Crystal, Space group, Case, Method, Result, experiment
Sc2CH2, P-3m1, +0.5% biaxial strain in the (0001) plane, HSE06, lowest optical phonon at the zone centre (negative if imaginary) 215.8 cm⁻¹, -
LiAgGa2Te4, I-4, +1.2% uniaxial strain along [110], r2SCAN, lowest optical phonon at the zone centre (negative if imaginary) 38.80 cm⁻¹, -
Zr4PdLi, P4/mmm, -, PBEsol, lowest optical phonon at the zone centre (negative if imaginary) 75.45 cm⁻¹, -
ZrAs2O6F2, P-3m1, at 8 GPa, r2SCAN+D3(BJ), lowest optical phonon at the zone centre (negative if imaginary) 48.92 cm⁻¹, -
MgYAlPb2, P3m1, -, r2SCAN, lowest optical phonon at the zone centre (negative if imaginary) 58.98 cm⁻¹, -
Ga7P2As2Sb3, R3m, -, r2SCAN, lowest optical phonon at the zone centre (negative if imaginary) 32.07 cm⁻¹, -
Ag8Al, I4/mmm, -, SevenNet-l3i5 (machine-learned potential), lowest optical phonon at the zone centre (negative if imaginary) 74.83 cm⁻¹, -
zirconium disulphide, I4/m, -, PBEsol, lowest optical phonon at the zone centre (negative if imaginary) 58.83 cm⁻¹; mean lattice thermal conductivity at 300 K 2.987 W/(m K); lattice thermal conductivity across the c axis at 300 K 1.835 W/(m K); lattice thermal conductivity along the c axis at 300 K 5.291 W/(m K); mean lattice thermal conductivity at 300 K with a single isotope of each element 3.005 W/(m K), ZrS2 (P-3m1): thermal conductivity = 2.22 W/(m K)
SrCoSi, P4/nmm, -, PBEsol, lowest optical phonon at the zone centre (negative if imaginary) 94.91 cm⁻¹, -
indium orthoarsenate, I41/a, -, SevenNet-l3i5 (machine-learned potential), lowest optical phonon at the zone centre (negative if imaginary) 98.67 cm⁻¹, -
InAl4P4As, R3m, +2% uniaxial strain along [1-100], PBEsol, lowest optical phonon at the zone centre (negative if imaginary) 47.65 cm⁻¹; mean electronic relative permittivity 9.032; long-wavelength refractive index (mean over directions) 3.005, -
Co2GaGe2, P-3m1, -, HSEsol, lowest optical phonon at the zone centre (negative if imaginary) 143.2 cm⁻¹, -